First-principles data

DFT-PBE gives neutral Vac_Ba (site 2 of 2) in Ba3Hf2SnO9 (P-3m1) (30-atom supercell, elemental reference states) an energy of formation of 8.6 eV.